Calculated properties

Si + Cr system (two neutral atoms in free space), energetically most favorable electronic state identified
functional: scalar-relativistic r2SCAN
energy of the next electron configuration found above the lowest (1.1 Å apart): 0.07 eV
energy of the next electron configuration found above the lowest (1.2 Å apart): 0.32 eV
energy of the next electron configuration found above the lowest (1.8 Å apart): 0.85 eV
energy of the next electron configuration found above the lowest (2 Å apart): 0.31 eV

an isolated pair of neutral Re and Hg atoms, lowest electronic state found
functional: scalar-relativistic r2SCAN
energy of the next electron configuration found above the lowest (0.45 Å apart): 0.07 eV
energy of the next electron configuration found above the lowest (0.5 Å apart): 0.48 eV
energy of the next electron configuration found above the lowest (0.6 Å apart): 0.48 eV
energy of the next electron configuration found above the lowest (0.7 Å apart): 0.10 eV
energy of the next electron configuration found above the lowest (0.8 Å apart): 0.24 eV
energy of the next electron configuration found above the lowest (0.9 Å apart): 0.48 eV

an isolated pair of neutral Cl and Rh atoms, lowest electronic state found
functional: scalar-relativistic r2SCAN
energy of the next electron configuration found above the lowest (1.2 Å apart): 0.60 eV
energy of the next electron configuration found above the lowest (1.3 Å apart): 0.84 eV
energy of the next electron configuration found above the lowest (1.4 Å apart): 0.87 eV
energy of the next electron configuration found above the lowest (1.5 Å apart): 0.75 eV
energy of the next electron configuration found above the lowest (1.6 Å apart): 0.56 eV
energy of the next electron configuration found above the lowest (1.8 Å apart): 0.15 eV

H + Zn system (two neutral atoms in free space), energetically most favorable electronic state identified
functional: scalar-relativistic r2SCAN
energy of the next electron configuration found above the lowest (0.25 Å apart): 0.40 eV
energy of the next electron configuration found above the lowest (0.3 Å apart): 0.44 eV
energy of the next electron configuration found above the lowest (0.35 Å apart): 0.48 eV
energy of the next electron configuration found above the lowest (0.4 Å apart): 0.53 eV
energy of the next electron configuration found above the lowest (0.45 Å apart): 0.60 eV
energy of the next electron configuration found above the lowest (0.5 Å apart): 0.70 eV

Os + Pt system (two neutral atoms in free space), energetically most favorable electronic state identified
functional: scalar-relativistic r2SCAN
energy of the next electron configuration found above the lowest (0.5 Å apart): 0.27 eV
energy of the next electron configuration found above the lowest (0.6 Å apart): 0.30 eV
energy of the next electron configuration found above the lowest (0.7 Å apart): 0.03 eV
energy of the next electron configuration found above the lowest (0.8 Å apart): 0.23 eV
energy of the next electron configuration found above the lowest (0.9 Å apart): 0.28 eV
energy of the next electron configuration found above the lowest (1 Å apart): 0.06 eV

an isolated pair of neutral Ta and Re atoms, lowest electronic state found
functional: scalar-relativistic r2SCAN
energy of the next electron configuration found above the lowest (0.45 Å apart): 0.13 eV
energy of the next electron configuration found above the lowest (0.5 Å apart): 0.27 eV
energy of the next electron configuration found above the lowest (0.6 Å apart): 0.14 eV
energy of the next electron configuration found above the lowest (0.7 Å apart): 0.06 eV
energy of the next electron configuration found above the lowest (0.8 Å apart): 0.15 eV
energy of the next electron configuration found above the lowest (0.9 Å apart): 0.19 eV

Na + Cs system (two neutral atoms in free space), energetically most favorable electronic state identified
functional: scalar-relativistic r2SCAN
energy of the next electron configuration found above the lowest (2.8 Å apart): 0.75 eV
energy of the next electron configuration found above the lowest (3 Å apart): 0.78 eV
energy of the next electron configuration found above the lowest (3.25 Å apart): 0.75 eV

Ag + Cs system (two neutral atoms in free space), energetically most favorable electronic state identified
functional: scalar-relativistic r2SCAN
energy of the next electron configuration found above the lowest (0.5 Å apart): 0.16 eV
energy of the next electron configuration found above the lowest (0.7 Å apart): 0.12 eV
energy of the next electron configuration found above the lowest (0.8 Å apart): 0.01 eV
energy of the next electron configuration found above the lowest (0.9 Å apart): 0.55 eV
energy of the next electron configuration found above the lowest (1.5 Å apart): 0.99 eV
energy of the next electron configuration found above the lowest (1.6 Å apart): 0.99 eV

P + Ru system (two neutral atoms in free space), energetically most favorable electronic state identified
functional: scalar-relativistic r2SCAN
energy of the next electron configuration found above the lowest (0.35 Å apart): 0.86 eV
energy of the next electron configuration found above the lowest (0.4 Å apart): 0.50 eV
energy of the next electron configuration found above the lowest (0.45 Å apart): 0.60 eV
energy of the next electron configuration found above the lowest (0.6 Å apart): 0.24 eV
energy of the next electron configuration found above the lowest (0.7 Å apart): 0.06 eV
energy of the next electron configuration found above the lowest (0.9 Å apart): 0.17 eV

Se + Pt system (two neutral atoms in free space), energetically most favorable electronic state identified
functional: scalar-relativistic r2SCAN
energy of the next electron configuration found above the lowest (1.5 Å apart): 0.97 eV
energy of the next electron configuration found above the lowest (1.6 Å apart): 0.99 eV

S + Ti system (two neutral atoms in free space), energetically most favorable electronic state identified
functional: scalar-relativistic r2SCAN
energy of the next electron configuration found above the lowest (0.2 Å apart): 0.65 eV
energy of the next electron configuration found above the lowest (0.25 Å apart): 0.74 eV
energy of the next electron configuration found above the lowest (0.3 Å apart): 0.79 eV
energy of the next electron configuration found above the lowest (0.35 Å apart): 0.02 eV
energy of the next electron configuration found above the lowest (0.4 Å apart): 0.56 eV
energy of the next electron configuration found above the lowest (0.45 Å apart): 0.75 eV

K + Te system (two neutral atoms in free space), energetically most favorable electronic state identified
functional: scalar-relativistic r2SCAN
energy of the next electron configuration found above the lowest (0.8 Å apart): 0.51 eV
energy of the next electron configuration found above the lowest (0.9 Å apart): 0.14 eV
energy of the next electron configuration found above the lowest (1.2 Å apart): 0.28 eV
energy of the next electron configuration found above the lowest (1.3 Å apart): 0.57 eV
energy of the next electron configuration found above the lowest (2.4 Å apart): 0.55 eV
energy of the next electron configuration found above the lowest (2.6 Å apart): 0.14 eV

Si + Cu system (two neutral atoms in free space), energetically most favorable electronic state identified
functional: scalar-relativistic r2SCAN
energy of the next electron configuration found above the lowest (0.35 Å apart): 0.88 eV
energy of the next electron configuration found above the lowest (0.45 Å apart): 0.92 eV
energy of the next electron configuration found above the lowest (0.7 Å apart): 0.13 eV
energy of the next electron configuration found above the lowest (0.8 Å apart): 0.70 eV
energy of the next electron configuration found above the lowest (1.2 Å apart): 0.83 eV
energy of the next electron configuration found above the lowest (1.3 Å apart): 0.49 eV

an isolated pair of neutral Se and Zr atoms, lowest electronic state found
functional: scalar-relativistic r2SCAN
energy of the next electron configuration found above the lowest (1.2 Å apart): 0.14 eV
energy of the next electron configuration found above the lowest (1.4 Å apart): 0.45 eV
energy of the next electron configuration found above the lowest (1.5 Å apart): 0.57 eV
energy of the next electron configuration found above the lowest (1.6 Å apart): 0.40 eV
energy of the next electron configuration found above the lowest (1.8 Å apart): 0.38 eV
energy of the next electron configuration found above the lowest (2 Å apart): 0.53 eV

an isolated pair of neutral K and Au atoms, lowest electronic state found
functional: scalar-relativistic r2SCAN
energy of the next electron configuration found above the lowest (0.3 Å apart): 0.83 eV
energy of the next electron configuration found above the lowest (0.35 Å apart): 0.33 eV
energy of the next electron configuration found above the lowest (0.4 Å apart): 0.64 eV
energy of the next electron configuration found above the lowest (0.5 Å apart): 0.03 eV
energy of the next electron configuration found above the lowest (0.6 Å apart): 0.23 eV

an isolated pair of neutral V and Y atoms, lowest electronic state found
functional: scalar-relativistic r2SCAN
energy of the next electron configuration found above the lowest (0.25 Å apart): 0.38 eV
energy of the next electron configuration found above the lowest (0.3 Å apart): 0.23 eV
energy of the next electron configuration found above the lowest (0.35 Å apart): 0.05 eV
energy of the next electron configuration found above the lowest (0.4 Å apart): 0.65 eV
energy of the next electron configuration found above the lowest (0.45 Å apart): 0.47 eV
energy of the next electron configuration found above the lowest (1 Å apart): 0.13 eV

Ti + Se system (two neutral atoms in free space), energetically most favorable electronic state identified
functional: scalar-relativistic r2SCAN
energy of the next electron configuration found above the lowest (1.5 Å apart): 0.53 eV
energy of the next electron configuration found above the lowest (1.6 Å apart): 0.59 eV
energy of the next electron configuration found above the lowest (1.8 Å apart): 0.88 eV

Nb + I system (two neutral atoms in free space), energetically most favorable electronic state identified
functional: scalar-relativistic r2SCAN
energy of the next electron configuration found above the lowest (0.6 Å apart): 0.16 eV
energy of the next electron configuration found above the lowest (0.9 Å apart): 0.19 eV
energy of the next electron configuration found above the lowest (1 Å apart): 0.55 eV
energy of the next electron configuration found above the lowest (1.1 Å apart): 0.36 eV
energy of the next electron configuration found above the lowest (1.2 Å apart): 0.16 eV
energy of the next electron configuration found above the lowest (1.3 Å apart): 0.24 eV

Fe + Hg system (two neutral atoms in free space), energetically most favorable electronic state identified
functional: scalar-relativistic r2SCAN
energy of the next electron configuration found above the lowest (0.5 Å apart): 0.85 eV
energy of the next electron configuration found above the lowest (0.6 Å apart): 0.52 eV
energy of the next electron configuration found above the lowest (0.7 Å apart): 0.43 eV
energy of the next electron configuration found above the lowest (0.8 Å apart): 0.43 eV
energy of the next electron configuration found above the lowest (0.9 Å apart): 0.30 eV
energy of the next electron configuration found above the lowest (1 Å apart): 0.02 eV

Be + Bi system (two neutral atoms in free space), energetically most favorable electronic state identified
functional: scalar-relativistic r2SCAN
energy of the next electron configuration found above the lowest (1.2 Å apart): 0.61 eV
energy of the next electron configuration found above the lowest (1.3 Å apart): 0.34 eV
energy of the next electron configuration found above the lowest (1.5 Å apart): 0.36 eV
energy of the next electron configuration found above the lowest (1.6 Å apart): 0.73 eV
energy of the next electron configuration found above the lowest (1.8 Å apart): 0.87 eV
energy of the next electron configuration found above the lowest (2 Å apart): 0.32 eV

Zn + Te system (two neutral atoms in free space), energetically most favorable electronic state identified
functional: scalar-relativistic r2SCAN
energy of the next electron configuration found above the lowest (2.4 Å apart): 0.13 eV

As + Br system (two neutral atoms in free space), energetically most favorable electronic state identified
functional: scalar-relativistic r2SCAN
energy of the next electron configuration found above the lowest (0.25 Å apart): 0.04 eV
energy of the next electron configuration found above the lowest (0.5 Å apart): 0.11 eV
energy of the next electron configuration found above the lowest (0.6 Å apart): 0.66 eV

an isolated pair of neutral He and Sr atoms, lowest electronic state found
functional: scalar-relativistic r2SCAN
energy of the next electron configuration found above the lowest (0.3 Å apart): 0.15 eV
energy of the next electron configuration found above the lowest (0.35 Å apart): 0.38 eV
energy of the next electron configuration found above the lowest (0.4 Å apart): 0.45 eV
energy of the next electron configuration found above the lowest (0.45 Å apart): 0.21 eV
energy of the next electron configuration found above the lowest (0.5 Å apart): 0.03 eV
energy of the next electron configuration found above the lowest (0.6 Å apart): 0.27 eV

Mo + W system (two neutral atoms in free space), energetically most favorable electronic state identified
functional: scalar-relativistic r2SCAN
energy of the next electron configuration found above the lowest (0.9 Å apart): 0.41 eV
energy of the next electron configuration found above the lowest (1 Å apart): 0.52 eV
energy of the next electron configuration found above the lowest (1.1 Å apart): 0.52 eV
energy of the next electron configuration found above the lowest (1.2 Å apart): 0.52 eV
energy of the next electron configuration found above the lowest (1.3 Å apart): 0.55 eV
energy of the next electron configuration found above the lowest (1.4 Å apart): 0.64 eV

Na + Ge system (two neutral atoms in free space), energetically most favorable electronic state identified
functional: scalar-relativistic r2SCAN
energy of the next electron configuration found above the lowest (1 Å apart): 0.09 eV
energy of the next electron configuration found above the lowest (1.1 Å apart): 0.04 eV
energy of the next electron configuration found above the lowest (1.2 Å apart): 0.01 eV
energy of the next electron configuration found above the lowest (1.3 Å apart): 0.05 eV
energy of the next electron configuration found above the lowest (1.4 Å apart): 0.15 eV
energy of the next electron configuration found above the lowest (1.5 Å apart): 0.30 eV

an isolated pair of neutral Zn and Sr atoms, lowest electronic state found
functional: scalar-relativistic r2SCAN
energy of the next electron configuration found above the lowest (2.6 Å apart): 0.09 eV
energy of the next electron configuration found above the lowest (2.8 Å apart): 0.18 eV
energy of the next electron configuration found above the lowest (3 Å apart): 0.42 eV
energy of the next electron configuration found above the lowest (3.25 Å apart): 0.67 eV
energy of the next electron configuration found above the lowest (3.5 Å apart): 0.88 eV

Cd + Tl system (two neutral atoms in free space), energetically most favorable electronic state identified
functional: scalar-relativistic r2SCAN
energy of the next electron configuration found above the lowest (0.6 Å apart): 0.06 eV
energy of the next electron configuration found above the lowest (0.9 Å apart): 0.81 eV
energy of the next electron configuration found above the lowest (1 Å apart): 0.09 eV
energy of the next electron configuration found above the lowest (1.2 Å apart): 0.04 eV
energy of the next electron configuration found above the lowest (1.4 Å apart): 0.80 eV
energy of the next electron configuration found above the lowest (1.5 Å apart): 0.24 eV

Mg + Sc system (two neutral atoms in free space), energetically most favorable electronic state identified
functional: scalar-relativistic r2SCAN
energy of the next electron configuration found above the lowest (0.15 Å apart): 0.69 eV
energy of the next electron configuration found above the lowest (0.2 Å apart): 0.51 eV
energy of the next electron configuration found above the lowest (0.25 Å apart): 0.26 eV
energy of the next electron configuration found above the lowest (0.3 Å apart): 0.06 eV
energy of the next electron configuration found above the lowest (0.35 Å apart): 0.36 eV
energy of the next electron configuration found above the lowest (0.45 Å apart): 0.64 eV

Co + Kr system (two neutral atoms in free space), energetically most favorable electronic state identified
functional: scalar-relativistic r2SCAN
energy of the next electron configuration found above the lowest (2.6 Å apart): 0.05 eV
energy of the next electron configuration found above the lowest (2.8 Å apart): 0.05 eV

an isolated pair of neutral In and Ba atoms, lowest electronic state found
functional: scalar-relativistic r2SCAN
energy of the next electron configuration found above the lowest (1.1 Å apart): 0.79 eV
energy of the next electron configuration found above the lowest (1.2 Å apart): 0.93 eV
energy of the next electron configuration found above the lowest (1.3 Å apart): 0.85 eV
energy of the next electron configuration found above the lowest (1.4 Å apart): 0.76 eV
energy of the next electron configuration found above the lowest (1.5 Å apart): 0.72 eV
energy of the next electron configuration found above the lowest (1.6 Å apart): 0.70 eV

Cd + Os system (two neutral atoms in free space), energetically most favorable electronic state identified
functional: scalar-relativistic r2SCAN
energy of the next electron configuration found above the lowest (0.4 Å apart): 0.33 eV
energy of the next electron configuration found above the lowest (0.45 Å apart): 0.19 eV
energy of the next electron configuration found above the lowest (0.7 Å apart): 0.26 eV
energy of the next electron configuration found above the lowest (0.8 Å apart): 0.12 eV
energy of the next electron configuration found above the lowest (0.9 Å apart): 0.44 eV
energy of the next electron configuration found above the lowest (1 Å apart): 0.06 eV

He + Tc system (two neutral atoms in free space), energetically most favorable electronic state identified
functional: scalar-relativistic r2SCAN
energy of the next electron configuration found above the lowest (1.5 Å apart): 0.19 eV
energy of the next electron configuration found above the lowest (1.6 Å apart): 0.17 eV
energy of the next electron configuration found above the lowest (1.8 Å apart): 0.05 eV
energy of the next electron configuration found above the lowest (2 Å apart): 0.04 eV
energy of the next electron configuration found above the lowest (2.2 Å apart): 0.09 eV
energy of the next electron configuration found above the lowest (2.4 Å apart): 0.12 eV